Simulation summary

According to transition-state theory on rev-vdW-DF2//r2SCAN+rVV10, MoCl5 adsorbed on a full inhibitor layer of acetic acid (bound by AcOH → C2H3O2* + ½ H2; 6.8 per nm²), less one molecule per cell, on clean Co(0001) (1.47 nm² supercell, gas pressure 10 Pa) (remark: not checked against measurements; it binds more strongly between the inhibitors; the adsorbed precursor is ionized, so this holds only at about one per cell; with estimated vibrations) has a log10 of the equilibrium fractional coverage by the intact molecule, ignoring reactions (400 °C) of -2.8.

At the rev-vdW-DF2 level, the band of the Si-O stretch of OH bonded to Hf and Si (mixed with the motion of the slab's own bonds; one mode per cell) at the reacting site after the step O-HfCl3* + H2O → O-HfCl2(OH)* + HCl (earlier: HfCl4 binds at O-H and loses Cl as HCl) on α-cristobalite SiO2(101) with 4.9 single silanols per nm² (1.6 nm² cell) (remark: such values missed their lab check in r2SCAN+rVV10; the product may have lower forms) shows a harmonic wavenumber of 812 cm-1.

According to scalar-relativistic Hartree-Fock, an isolated pair of neutral Al and Ge atoms (lowest electronic state found, head-on collision, by centre-of-mass energy) (remark: not checked against measurements) has a distance of closest approach (at 1 eV) of 1.907 Å, a distance of closest approach (at 3 eV) of 1.776 Å, a distance of closest approach (at 10 eV) of 1.514 Å, a distance of closest approach (at 30 eV) of 1.218 Å, a distance of closest approach (at 100 eV) of 0.909 Å and a distance of closest approach (at 300 eV) of 0.690 Å.

At the DFT-HSE06 level, an Ag atom occupying a Si lattice site (Ag_Si) in β-Si3N4 (most favourable atomic arrangement for each defect charge) (remark: the supercell may bias an open shell's anisotropy; not checked against measurements) shows a lowest principal value of the elastic dipole (positive if it expands the crystal) (charge -1, Fermi level at the valence band top) of 13.1 eV, a middle principal value of the elastic dipole (positive if it expands the crystal) (charge -1, Fermi level at the valence band top) of 20.5 eV and a highest principal value of the elastic dipole (positive if it expands the crystal) (charge -1, Fermi level at the valence band top) of 28.1 eV.

According to DFT-r2SCAN, an O atom (bonded to 2 Ga and 1 Zn at 1.81 to 1.99 Å) in low-density a-InGaZnO4 (ρ = 5.24 g/cm³) (defect-free, melt-quenched sample 4) (remark: such values missed their lab check; a learned potential made the glass) has a quadrupole coupling C_Q of ¹⁷O of 4.99 MHz and a field-gradient asymmetry η of 0.52.

At the r2SCAN+rVV10 level, a surface Ir atom (bonded to H and 9 Ir, and to C of the adsorbate; 0.2 Å above the adsorbate-free surface's top heavy atom) beside the adsorbed product of the step Me* → CH2* + H* (earlier: Me is adsorbed alone) on clean Ir(111) (0.98 nm⁻² coverage) (remark: the product may have lower forms) shows a bond length Ir-H of 1.74 Å, a shortest bond length Ir-Ir of 2.67 Å, a longest bond length Ir-Ir of 2.83 Å and a bond length Ir-C (to the adsorbate) of 2.08 Å.

According to r2SCAN+rVV10, polar orthorhombic (Pca21) ZrO2 with Mg on 3.12% of the cation sites and compensating vacancies on 1.56% of the O sites ((111) film at -3% biaxial strain, one quasi-random Zr31MgO63 cell, uniform polarization reversal with oxygen crossing the cation planes, through Pbcm) (remark: this method missed its lab check; real films switch at far lower fields) has an intrinsic coercive field from the path's steepest slope (forward) of 11.8 MV/cm and an intrinsic coercive field from the path's steepest slope (backward) of 12.1 MV/cm.

According to ωB97M-V//ωB97X-D3(BJ), gaseous IrS2 (name: iridium disulfide) (remark: spin-contaminated) has a S 3p share of the orbital emptied by vertical ionization of 52 %, a Ir 5d share of the orbital emptied by vertical ionization of 46 % and a root-mean-square radius of the orbital emptied by vertical ionization of 1.7 Å.

At the DFT-HSE06 level, monoclinic (P21/c) ZrO2 with La on 12.5% of the cation sites and compensating vacancies on 3.12% of the O sites, with the dopants filling adjacent cation planes in turn, normal to the polar phase's c axis (stress-free, Zr28La4O62 cell) (remark: not checked against measurements) shows a shortest edge of the pseudocubic cell of 5.198 Å, a middle edge of the pseudocubic cell of 5.254 Å and a longest edge of the pseudocubic cell of 5.382 Å.

According to DFT-HSE06, F on O's site next to N on O's site in bixbyite In2O3 (space group Ia-3) (charge +1, spin 1/2, about C1 symmetry, nucleus: O with 4 In at 2.17 to 2.22 Å, 2.91 Å from the atom with the most spin) has a net p spin on the atom (in its PAW sphere) of 0.035 electrons.

At the rev-vdW-DF2//r2SCAN+rVV10 level, the reaction [C4H9O3P]H* + MoF6 → [C4H9O3P]MoF5* + HF at a full inhibitor layer of butylphosphonic acid (bound by BuPO3H2 → PC4H10O3* + ½ H2; 5.6 per nm²), less one molecule per cell, on bare TiN(100) (1.78 nm² cell) (remark: not checked against measurements; other bonds change too) shows a reaction energy (from the separated reactants to the separated products) of -1.25 eV.

At the ωB97X-D3(BJ) level, gaseous MoO2(OSi(OH)(OSiH3)2)Br shows a dipole moment of 1.95 D.

According to LDA + Kubo-Greenwood on PBEsol geometries, anti-site disordering in Al3Li (space group No. 221) (S_LRO = 0.74, versus 1 for the ordered crystal and 0 for random site occupancy, static ions, orientational average) (remark: not checked against measurements) has a residual resistivity of 18.1 μΩ cm.

According to TASK, interstitial hydrogen near the interface between amorphous HfO2 and the underlying amorphous InGaZn4O7 (2.7 Å from interface 1 in a-HfO2, bonded to 1 O for q = +1 and to 1 Ga + 1 Zn for q = -1) (remark: one site in one model; one charge is only metastable; its depth differs with its charge; the same calculation in HSE06 missed its lab check) has a transition level above valence band of amorphous InGaZn4O7 (+1/-1) of 2.71 eV.

According to RPBE on r2SCAN geometries, an extra Ir atom in amorphous Ta75Si25 (relaxed from the largest voids, mean over sites) (remark: not checked against measurements; a learned potential made the glass) has a solution energy (against bulk Ir) of -0.18 eV.

At the DFT-PBEsol level, anti-site disordering in Ni2Al3 (space group No. 164) (LRO parameter 0.90, ordered = 1, random = 0) shows a density of states at the Fermi level of 0.31 states/(eV atom) and an energy above the perfect crystal of 0.073 eV/atom.

At the DFT-HSE06 level, a Mn interstitial (Mn_i) in rocksalt MgO (remark: a lower state may be missing; this method missed its lab check on levels) shows a zero phonon line (electron capture at charge +2) of 3.30 eV, a relaxation energy (electron capture at charge +2) of 1.26 eV, a mean phonon energy (electron capture at charge +2) of 68 meV, a lower bound on the Huang Rhys factor (electron capture at charge +2) of 18.6, a classical barrier to nonradiative capture (electron capture at charge +2) of 0.82 eV and an emission peak if radiative (electron capture at charge +2) of 2.04 eV.

At the r2SCAN+rVV10 level, the reaction Na-O + H2O → Na-OH + H-O of one molecule with one Na-O bond in a-Na2Si2O5 (at one 2.2 Å bond picked for a low transition state and for a low product, with the attacked Na bonded to 3 O, and the leaving O to 1 Si and 2 Na at angles of 87° and 145° to the bond, in the product) (remark: a learned potential made the glass; other bonds change too; the product is barely a minimum) shows a distance from the attacked Na to the leaving O of 3.67 Å, a distance from the attacked Na to the molecule's O of 2.25 Å, a distance from the molecule's O to the transferred H of 2.68 Å and a distance from the leaving O to the transferred H of 0.97 Å.

At the rev-vdW-DF2 level, HCOOH adsorbed on Rh(211) precovered with 1.7 hfac per nm² (1.78 nm² cell, hfac: hexafluoroacetylacetonate) (remark: this method missed its lab check on clean surfaces; the search may have missed a lower arrangement of the layer; the clean surface's cell may differ in width) shows a change in adsorption energy from the clean surface (positive if weaker) of -0.13 eV.

At the r2SCAN+rVV10 level, Pca2₁ Hf0.5Zr0.5O2 with 6.25% Al on cation sites, compensated by vacancies on 1.56% of O sites ((001)-oriented film at -1% epitaxial strain, biaxial, one Hf15Zr15Al2O63 special quasirandom structure, uniform switching through the Pbcm phase, oxygen ions passing through the cation planes) (remark: not checked against measurements) shows a switching barrier of 135.8 meV per formula unit, an energy of the reversed state relative to the start, with the dopants left in place of 13.5 meV per formula unit and a spontaneous polarization (half the charge switched along c) of 71.4 μC/cm².

At the r2SCAN ΔSCF on r2SCAN+rVV10 geometries level, a surface Hf atom (bonded to 7 O, and to F of the adsorbate; 4.4 Å below the adsorbate-free surface's top heavy atom; one of 2 alike) beside reacted ClF3 (split into ClF (with no bond to the surface) and 2 × F (on Hf)) on am-HfO2 with a surface OH concentration of 6.7 per nm² (0.84 nm⁻² coverage) (remark: its lab check passed, but had no case like this; one small patch, and a learned potential made the glass; other products may be lower; less sure for a transition metal in a compound) shows a core-level Hf 4f7/2 binding-energy shift (relative to the substrate's own line) of 0.11 eV, an initial-state part of the Hf 4f7/2 shift (relative to the substrate's own line) of 0.07 eV and a final-state (screening) part of the Hf 4f7/2 shift (relative to the substrate's own line) of 0.04 eV.

At the binary-encounter-Bethe (BEB) theory on Hartree-Fock orbitals with an ωB97M-V threshold level, gaseous Ge(CH2SiMe3)Cl3 (name: trichloro(trimethylsilylmethyl)germane) (remark: not checked against measurements) shows a total electron-impact ionization cross section at 12 eV of 0.183 Å², a total electron-impact ionization cross section at 15 eV of 2.28 Å², a total electron-impact ionization cross section at 20 eV of 8.45 Å², a total electron-impact ionization cross section at 30 eV of 17.1 Å², a total electron-impact ionization cross section at 50 eV of 24.2 Å² and a total electron-impact ionization cross section at 70 eV of 25.5 Å².

According to CCSD(T)//ωB97X-D3(BJ), the gas-phase dissociation TeH(iPr) → TeH + iPr (remark: not checked against measurements) has a bond dissociation energy at 0 K of 2.06 eV.

At the r2SCAN ΔSCF level, a Sb atom occupying an In lattice site (Sb_In) in ZB InP (charge 0, atom: Sb with 4 P at 2.65 to 2.70 Å, part of the defect) (remark: such values missed their lab check, which had only other elements; one k-point can split like atoms by about 0.3 eV) shows a core-level Sb 3d binding-energy shift (relative to Sb on In's site at charge +2) of -1.76 eV, an initial-state part of the Sb 3d shift (relative to Sb on In's site at charge +2) of -1.77 eV and a final-state (screening) part of the Sb 3d shift (relative to Sb on In's site at charge +2) of 0.01 eV.

According to CCSD(T)//ωB97X-D3(BJ), the electron-induced loss of a singly charged hydrogen cation from gas-phase CHF2 leaving neutral CF2 and 2 free electrons (remark: not checked against measurements) has a thermochemical threshold energy at 0 K of 16.26 eV.

At the HSE06 + Boltzmann transport with a constant mean free path level, SrCd2Ge2 (space group No. 139) (geometry optimized at the r²SCAN level) (remark: not checked against measurements) shows a transverse orbital magnetoresistance Δρ/ρ (averaged over three axes, with field times mean free path at 100 T nm) of 2.9 %, a transverse orbital magnetoresistance Δρ/ρ (averaged over three axes, with field times mean free path at 1000 T nm) of 67 %, a longitudinal orbital magnetoresistance Δρ/ρ (averaged over three axes, with field times mean free path at 100 T nm) of 1.4 % and a longitudinal orbital magnetoresistance Δρ/ρ (averaged over three axes, with field times mean free path at 1000 T nm) of 15 %.

At the r2SCAN ΔSCF on r2SCAN+rVV10 geometries level, a surface Si atom (bonded to 3 Si, and to Si of the adsorbate; level with the adsorbate-free surface's top heavy atom) beside the adsorbed product of the step Si-H* + SiCl4 → Si-SiCl3* + HCl on Si(100)-(2×1):H with H–Si–Si–H dimers (0.85 nm⁻² coverage) (remark: its lab check passed, but had no case like this; the product may have lower forms) shows a core-level Si 2p3/2 binding energy (from the vacuum level of the adsorbate-free surface, calibrated to one measured line) of 104.06 eV, a core-level Si 2p3/2 binding-energy shift (relative to the substrate's own line) of 0.21 eV, an initial-state part of the Si 2p3/2 shift (relative to the substrate's own line) of 0.10 eV and a final-state (screening) part of the Si 2p3/2 shift (relative to the substrate's own line) of 0.11 eV.

According to harmonic transition-state theory on optB88-vdW//rev-vdW-DF2, Ir(PF3)3(ads) → Ir(PF3)2(ads) + PF3(ads) on mixed-terminated (Al/Ir) IrAl(110) (remark: the same calculation in rev-vdW-DF2 missed its lab check on barriers; a lower path, on which other bonds change too, may exist) has a log10 of the forward rate constant in s⁻¹ (200 °C) of 7.3, a log10 of the forward rate constant in s⁻¹ (300 °C) of 8.4, a log10 of the forward rate constant in s⁻¹ (400 °C) of 9.3 and a log10 of the backward rate constant in s⁻¹ (300 °C, per site at unit coverages) of 0.2.

According to DFT-HSE06, CaPdIn2 (space group No. 63) (r²SCAN geometry, a < c < b setting) has a ballistic conductance per area (across the (111) plane) of 0.479 ×10¹⁵ S/m².

According to ωB97M-V//ωB97X-D3(BJ), the bimolecular oxidative-addition reaction between RhCl(CO)2(g) and H2(g) producing RhH2Cl(CO)2(g) (remark: this method missed its lab check on transition metals' reaction enthalpies; a species has a lower, rearranged form) has a reaction enthalpy at 298 K of -38.5 kJ/mol, a Gibbs energy of reaction at 100 °C and 1 bar of 6.1 kJ/mol, a Gibbs energy of reaction at 200 °C and 1 bar of 18.5 kJ/mol, a Gibbs energy of reaction at 300 °C and 1 bar of 30.9 kJ/mol and a Gibbs energy of reaction at 400 °C and 1 bar of 43.3 kJ/mol.

According to RPBE//rev-vdW-DF2, cyclo[CH(SiI2)CHCHCHCH]* → cyclo[CH(SiI)CHCHCHCH]* + I* on C54-type TiSi2(111) with Si termination has an activation barrier from the adsorbed reactant of 0.02 eV.

At the PBE0-D3(BJ)//ωB97X-D3(BJ) level, the gas-phase ion-pair formation e⁻ + ZrCl3(StBu) → ZrCl2(StBu)⁺ + Cl⁻ + e⁻ (remark: not checked against measurements) shows a thermochemical threshold energy at 0 K of 7.97 eV.